Calculated properties

DFT (r2SCAN) gives Si-site Pd in TiSi2 (titanium disilicide) (Fddd) (lattice parameters ordered a < b < c) a ΔV_rel, 192-site supercell of 6.1 Å3, a separation between the defect atom and its nearest Si neighbour of 2.52 Å and a Bader net charge of the palladium atom forming the defect of -0.91 e. DFT (r2SCAN) predicts that La on Rh's site in Rh (Fm-3m) has a ΔV_rel, 216-site supercell of 14.1 Å3, a separation between the defect atom and its nearest Rh neighbour of 2.79 Å and a Bader net charge of the lanthanum atom forming the defect of 1.20 e. DD-r2SCAN predicts that Ge on C's site in C (Fd-3m) (in its lowest form at each charge) has a V_rel (q = 0) of 10.9 Å3, a dE_f/dε for biaxial strain in the (001) plane, tension positive, q = 0 of -568 meV/% and a formation energy change per unit tensile strain under [110] uniaxial stress, defect charge 0 of -281 meV/%. DD-r2SCAN predicts that Si-site Pd in zinc blende GeSi (atomically ordered alloy, global-minimum geometry for each charge state q) (remark: not checked against measurements) has a relaxation volume in charge state +1 with the Fermi level at the valence band maximum of 1.5 Å3, an Ω_rel for q = +1 with EF at the conduction-band minimum of -1.2 Å3, a min. slope of formation energy vs. (001) biaxial tensile strain across orientational variants of the defect, q = +1, EF = VBM of -50 meV/%, a (dE_f/dε_∥)_max over orientations, (001) biaxial strain, tension positive, q = +1, EF = E_VBM of 9 meV/%, a lowest slope of formation energy vs. tensile strain among defect orientations, uniaxial stress along [110], charge +1, Fermi level at the valence band maximum of -71 meV/% and a strain coefficient of the formation energy (tension positive) for uniaxial loading along [110] with free lateral relaxation, most positive over orientations, charge +1, Fermi level at EV of 23 meV/%. DFT (r2SCAN) predicts that off-center N on Si's site in Mo3Si (trimolybdenum silicide) (Pm-3n) has a ΔV_rel, 216-site supercell of -0.9 Å3, a separation between the defect atom and its nearest Mo neighbour of 1.96 Å, a distance of the N defect atom from the centre of its site of 0.99 Å and a Bader net charge of the nitrogen atom forming the defect of -1.33 e. hybrid DFT (HSE06) predicts that a N–Mg defect pair (N_O–Mg_Ti) in anatase (titania) (minimum-energy configuration at every charge state) (remark: not checked against measurements) has a V_rel (q = 0) of 12.4 Å3. DFT (r2SCAN) predicts that Al-site Ru in Al3Nb (niobium trialuminide) (I4/mmm) (Al on 4d in the ideal crystal, tetragonal D0_22 polymorph) has a ΔV_rel, 256-site supercell of 1.6 Å3, a separation between the defect atom and its nearest Al neighbour of 2.63 Å and a Bader net charge of the ruthenium atom forming the defect of -2.97 e. hybrid DFT (HSE06) predicts that Al-site As in alpha-aluminum oxide (R-3c) (minimum-energy configuration at every charge state) (remark: not checked against measurements) has a V_rel (q = 0) of 9.3 Å3, a dE_f/dε for biaxial strain in the (001) plane, tension positive, q = 0 of -277 meV/% and a formation energy change per unit tensile strain under [100] uniaxial stress, defect charge 0 of -97 meV/%. DD-r2SCAN gives F on O's site next to Si on La's site in hexagonal La2O3 (P-3m1) (in its lowest form at each charge) (remark: not checked against measurements) a relaxation volume in charge state +2 with the Fermi level at the valence band maximum of -1.1 Å3, an Ω_rel for q = +2 with EF at the conduction-band minimum of -0.2 Å3, a rate of change of the formation energy with equibiaxial tensile strain in (001), charge +2, Fermi level at the top of the valence band of 276 meV/%, a lowest slope of formation energy vs. tensile strain among defect orientations, uniaxial stress along [100], charge +2, Fermi level at the valence band maximum of 16 meV/% and a strain coefficient of the formation energy (tension positive) for uniaxial loading along [100] with free lateral relaxation, most positive over orientations, charge +2, Fermi level at EV of 72 meV/%. hybrid DFT (HSE06) predicts that Ge on Al's site next to a vacancy of Al in wurtzite AlN (P63mc) (in its lowest form at each charge) (remark: not checked against measurements) has a relaxation volume in charge state -2 with the Fermi level at the valence band maximum of 5.9 Å3, an Ω_rel for q = -2 with EF at the conduction-band minimum of -8.1 Å3, a rate of change of the formation energy with equibiaxial tensile strain in (001), charge -2, Fermi level at the top of the valence band of -382 meV/%, a lowest slope of formation energy vs. tensile strain among defect orientations, uniaxial stress along [100], charge -2, Fermi level at the valence band maximum of -137 meV/% and a strain coefficient of the formation energy (tension positive) for uniaxial loading along [100] with free lateral relaxation, most positive over orientations, charge -2, Fermi level at EV of -135 meV/%. DFT (r2SCAN) gives a Mn–Ga defect pair (Mn_i–Ga_Si) in diamond cubic silicon (Fd-3m) (minimum-energy configuration at every charge state) a relaxation volume in charge state +1 with the Fermi level at the valence band maximum of 10.7 Å3, an Ω_rel for q = +1 with EF at the conduction-band minimum of 7.9 Å3, a rate of change of the formation energy with equibiaxial tensile strain in (001), charge +1, Fermi level at the top of the valence band of -82 meV/%, a lowest slope of formation energy vs. tensile strain among defect orientations, uniaxial stress along [110], charge +1, Fermi level at the valence band maximum of -43 meV/% and a strain coefficient of the formation energy (tension positive) for uniaxial loading along [110] with free lateral relaxation, most positive over orientations, charge +1, Fermi level at EV of -34 meV/%. DFT (r2SCAN) predicts that interstitial Ta in β-Si3N4 (P63/m) (in its lowest form at each charge) (remark: not checked against measurements) has a relaxation volume in charge state +2 with the Fermi level at the valence band maximum of 4.1 Å3 and an Ω_rel for q = +2 with EF at the conduction-band minimum of 8.7 Å3. DFT (r2SCAN) predicts that a H–O defect pair (H_i–O_N) in sinoite (disilicon dinitride oxide) (minimum-energy configuration at every charge state) (remark: not checked against measurements) has a V_rel (q = 0) of 4.7 Å3, a dE_f/dε for biaxial strain in the (001) plane, tension positive, q = 0 of -104 meV/% and a formation energy change per unit tensile strain under [100] uniaxial stress, defect charge 0 of -5 meV/%. DFT (r2SCAN) predicts that Si-site Hf in α-quartz silicon dioxide (P3221) (minimum-energy configuration at every charge state) (remark: not checked against measurements) has a V_rel (q = 0) of 21.7 Å3, a dE_f/dε for biaxial strain in the (001) plane, tension positive, q = 0 of -91 meV/%, a strain derivative of the defect formation energy for uniaxial stress along [100] (tensile strain positive), charge state 0, minimum over defect orientations of -66 meV/% and a highest slope of formation energy vs. tensile strain among defect orientations, uniaxial stress along [100], charge 0 of 19 meV/%. DFT (r2SCAN) gives an Au self-interstitial in AlAu (P21/m) (mixed Au-Al dumbbell occupying the Al site, lowest-energy geometry found, β = 92°) a ΔV_rel, 96-site supercell of 22.9 Å3 and a Bader charge of the Au interstitial of -1.50 e. DD-r2SCAN predicts that Cu-site Mg in Cu2O (copper(I) oxide) (Pn-3m) (minimum-energy configuration at every charge state) (remark: not checked against measurements) has a V_rel (q = 0) of -9.9 Å3. hybrid DFT (HSE06) predicts that O-site C in rock salt magnesia (minimum-energy configuration at every charge state) (remark: not checked against measurements) has a V_rel (q = 0) of 6.8 Å3. DFT (PBEsol) gives substitutional Be in bcc iron (remark: the same calculation in RPBE missed its lab check) a relaxation volume of -3.4 Å3, a rate of change of formation energy with (110) in-plane biaxial tensile strain of 59 meV/% and a formation energy change per unit tensile strain under [100] uniaxial stress of 14 meV/%. DFT (r2SCAN) predicts that a Si-site vacancy in ZrSiO4 (zirconium orthosilicate) (I41/amd) (minimum-energy configuration at every charge state) (remark: not checked against measurements) has a relaxation volume in charge state -4 with the Fermi level at the valence band maximum of 14.5 Å3, an Ω_rel for q = -4 with EF at the conduction-band minimum of -3.2 Å3, a rate of change of the formation energy with equibiaxial tensile strain in (001), charge -4, Fermi level at the top of the valence band of -160 meV/% and a formation energy strain slope, uniaxial tension ∥ [100], q = -4, EF − E_VBM = 0 of -76 meV/%. DD-r2SCAN gives a N–F defect pair (N_O–F_O) in bixbyite indium(III) oxide (minimum-energy configuration at every charge state) (remark: not checked against measurements) a relaxation volume in charge state +1 with the Fermi level at the valence band maximum of 4.6 Å3 and an Ω_rel for q = +1 with EF at the conduction-band minimum of 10.3 Å3. DFT (PBEsol) predicts that Ga in an interstitial position in 4H-silicon carbide (P63mc) (lowest-energy structure on the migration pathway) (remark: a rival form or path lies close; not checked against measurements) has a relaxation volume in charge state +1 with the Fermi level at the valence band maximum of 15.0 Å3 and an Ω_rel for q = +1 with EF at the conduction-band minimum of 15.2 Å3. DFT (r2SCAN) predicts that an In-on-Zn antisite in InGaZnO4 (IGZO) (P2/m) (cation-ordered structure, lowest-energy configuration for each charge state) (remark: not checked against measurements) has a relaxation volume in charge state +1 with the Fermi level at the valence band maximum of 9.2 Å3, an Ω_rel for q = +1 with EF at the conduction-band minimum of 12.3 Å3, a rate of change of the formation energy with equibiaxial tensile strain in (001), charge +1, Fermi level at the top of the valence band of 5 meV/% and a formation energy strain slope, uniaxial tension ∥ [100], q = +1, EF − E_VBM = 0 of -12 meV/%. hybrid DFT (HSE06) gives Pb on Hf's site in monoclinic HfO2 (P21/c) (in its lowest form at each charge) (remark: not checked against measurements) a relaxation volume in charge state +1 with the Fermi level at the valence band maximum of 5.0 Å3 and an Ω_rel for q = +1 with EF at the conduction-band minimum of 5.0 Å3. hybrid DFT (HSE06) predicts that a H–F defect pair (H_i–F_i) in wurtzite gallium(III) nitride (P63mc) (minimum-energy configuration at every charge state) (remark: not checked against measurements) has a V_rel (q = 0) of 12.7 Å3, a dE_f/dε for biaxial strain in the (001) plane, tension positive, q = 0 of -114 meV/%, a strain derivative of the defect formation energy for uniaxial stress along [100] (tensile strain positive), charge state 0, minimum over defect orientations of -42 meV/% and a highest slope of formation energy vs. tensile strain among defect orientations, uniaxial stress along [100], charge 0 of -37 meV/%.